First-principles data

gaseous CrO2Cl(NH2), name: amidochlorodioxochromium; ωB97M-V//ωB97X-D3(BJ) (remark: not checked against measurements; unsure, as CCSD(T) disagrees; the double hybrid and the other functionals disagree); vertical electron affinity 2.48 eV; AEA 3.17 eV; vertical detachment energy of the anion 4.13 eV
magnesium–iridium neutral-atom pair in isolation, lowest electronic state found, relative to the separate atoms; scalar-relativistic ωB97M-V (remark: not checked against measurements; lacks spin-orbit coupling, which matters here); interaction energy at a separation of 1.5 Å 11.78 eV; interaction energy at a separation of 1.6 Å 7.399 eV; interaction energy at a separation of 1.8 Å 2.115 eV; interaction energy at a separation of 2 Å -0.099 eV; interaction energy at a separation of 2.2 Å -0.841 eV